Calculated properties

We ran DFT-LDA on Te substituting for As in CaCuAs (space group P63/mmc) (1 in 8) and found that its theoretical gap between filled and empty levels is 0.000 eV.
When a niobium substitutional on silicon in wurtz-stannite Cu<sub>2</sub>CdSiS<sub>4</sub> (1 in 4) is calculated with r2SCAN meta-GGA, the theoretical gap between filled and empty levels is 0.417 eV.
When a neutral antimony-on-arsenic antisite (site 3 of 5) in Ga<sub>2</sub>Al<sub>6</sub>As<sub>5</sub>Sb<sub>3</sub> (space group Cm) (48-atom cell) is calculated with optB88-vdW, the theoretical gap between filled and empty levels is 0.139 eV.
When a lead substitutional on yttrium in YAlN<sub>2</sub> (space group Pna2<sub>1</sub>) (1 in 8) is calculated with DD-r2SCANH, the theoretical gap between filled and empty levels is 1.450 eV, the net spin moment of the cell is 1 μB and the largest spin moment on one atom is 0.273 μB.
We ran rVV10 on Si substituting for S in 1T-HfS2 (space group P-3m1) (1 in 18) and found that its theoretical gap between filled and empty levels is 0.000 eV.
We ran MS1 on Si substituting for P (site 1 of 6) in In4Ga3P6As (space group R3m) (1 in 18) and found that its theoretical gap between filled and empty levels is 0.000 eV.
We ran TM on Sb<sub>6</sub>SSe<sub>3</sub>Te<sub>5</sub> (space group P1) and found that its theoretical gap between filled and empty levels is 0.188 eV.
When a platinum substitutional on zinc in Zn<sub>2</sub>PN<sub>3</sub> (space group Cmc2<sub>1</sub>) (1 in 12) is calculated with r2SCAN meta-GGA, the theoretical gap between filled and empty levels is 0.807 eV.
When a neutral vacancy on the zirconium sublattice in ZrVO<sub>4</sub> (space group C2/m) (36-atom cell) is calculated with r2SCAN meta-GGA, the theoretical gap between filled and empty levels is 0.296 eV.
When a neutral sulfur-on-tungsten antisite (next to 6 S) in WSTe (space group P-6m2) (24-atom cell) is calculated with r2SCAN meta-GGA, the theoretical gap between filled and empty levels is 0.000 eV.
When a fluorine substitutional on oxygen (site 4 of 4) in K<sub>6</sub>CuSi<sub>2</sub>O<sub>8</sub> (space group P-1) (1 in 16) is calculated with vdW-DF-C09, the theoretical gap between filled and empty levels is 0.546 eV.
When a neutral vacancy on the aluminum sublattice (site 1 of 2) in Sc<sub>2</sub>Al<sub>3</sub>N<sub>5</sub> (space group Imm2) (50-atom cell) is calculated with DD-PBE0, the theoretical gap between filled and empty levels is 1.704 eV, the net spin moment of the cell is 3 μB and the largest spin moment on one atom is 0.588 μB.